Computed values

Crystal, Symmetry, System, Theory, Remark, net spin within the atom's Voronoi cell [electrons]
m-hafnium oxide, -, "Nb–Si complex (Nb_Hf–Si_Hf), charge 0, spin 1/2, about C1 symmetry, nucleus: Si with 4 O at 1.64 to 1.72 Å, part of the defect, 3.81 Å from the atom with the most spin", r2SCAN on HSE06 geometries, -, 0.001
cubic gallium arsenide, -, "Si–vacancy complex (Si_Ga–V_Ga), charge -1, spin 1/2, about C1 symmetry, nucleus: Ga with 4 As at 2.46 to 2.49 Å, 5.87 Å from the atom with the most spin", PBEsol on HSE06 geometries, -, 0.025
diamond cubic Si, Fd-3m, "Bi on Si's site next to a vacancy of Si, charge -1, spin 1, about C3v symmetry, nucleus: Si with 4 Si at 2.36 Å, 3.91 Å from the atom with the most spin, mean of 3 alike", r2SCAN on HSE06 geometries, -, 0.022
4H-silicon carbide, -, "B-for-C substitution complexed with a vanadium-for-Si substitution, 4H polytype, charge -1, spin 1/2, on the quasi-cubic site of C and the quasi-cubic site of Si, about Cs symmetry, nucleus: V with 3 C at 1.97 to 1.98 Å and 1 B at 2.00 Å, part of the defect and with the most spin", r2SCAN on HSE06 geometries, a mean over unlike nuclei or directions; sensitive to the k-mesh, 0.952
ordered Hf₀.₅Zr₀.₅O₂, Pc, "Ag-for-Hf substitution, polar orthorhombic phase, Hf and Zr in alternate (001) planes, charge +1, spin 1, about C1 symmetry, nucleus: Ag with 5 O at 1.98 to 2.52 Å, part of the defect, 2.52 Å from the atom with the most spin", DD-PBE0 on HSE06 geometries, "a lower, rearranged state exists", 0.072
baddeleyite (zirconia), -, "C–Ti complex (C_O–Ti_Zr), charge -1, spin 1/2, on the O site with 4 Zr at a mean 2.21 Å, about C1 symmetry, nucleus: Zr with 6 O at 2.04 to 2.30 Å and 1 C at 2.35 Å, 2.35 Å from the atom with the most spin", PBEsol on HSE06 geometries, this charge is never the stable one, 0.076
zinc-blende gallium phosphide, -, "Si–vacancy complex (Si_Ga–V_Ga), charge -1, spin 1/2, about C1 symmetry, nucleus: P with 4 Ga at 2.36 to 2.40 Å, 3.84 Å from the atom with the most spin", DD-PBE0 on HSE06 geometries, -, 0.044